- CoPd2NiGe4 in Pm, +2% biaxial strain in the (001) plane: MACE-MPA-0 (machine-learned potential) strain energy Es 6.139 meV/atom, average in-plane stress (σxx + σyy)/2 (tensile > 0) 3.224 GPa
- Fe3PtSeTe3 in P3m1: PBE (remark: doubtful: it includes the strain energy of another functional's geometry) E_form 0.04 eV atom⁻¹